Simulation summary

We ran LAK on r²SCAN geometries on an O atom (bonded to 2 In, 1 Ga and 1 Zn; 3.74 Å from the defect) at interstitial H (charge +1; as a hydroxyl; nearest metals In at 2.5 Å, In at 2.7 Å, In at 2.7 Å, Ga at 2.7 Å and Ga at 2.8 Å) in amorphous InGaZnO4 (remark: such values missed their lab check; a learned potential made the glass) and found that its ¹⁷O QCC (C_Q) is 1.77 MHz.